{"formula": "Co/Si-terminated CoSi2(110) with S in a subsurface interstitial position", "case": "1.2 S atoms/nm², most stable site 2.15 to 4.3 Å deep", "xc": "rev-vdW-DF2", "remark": "a host atom moved far off its site", "z(S) − z(top atoms of clean surface) [Å]": -3.89, "distance from the sulfur atom to its nearest silicon neighbor [Å]": 2.09, "distance from the sulfur atom to its nearest cobalt neighbor [Å]": 2.12, "Bader charge on S [e]": -1.18}